First-principles data

Crystal  Space group  System  Functional  Cell volume per atom [A^3/atom]
hexagonal CuGeNS  P6$_{3}$mc  -  SevenNet-0 (machine-learned potential)  19.5
In2Al2N3As  Pm  -1% biaxial strain in the (001) plane  HSE06  15.1